DFT results

Q: What does LDA give for GaAlNi2Y4 (P4/mmm) (remark: doubtful: it includes the strain energy of another functional's geometry)?
A: The mixing energy relative to Y2NiGa and Y2NiAl in the P4/mmm structure is 5.276 meV atom⁻¹.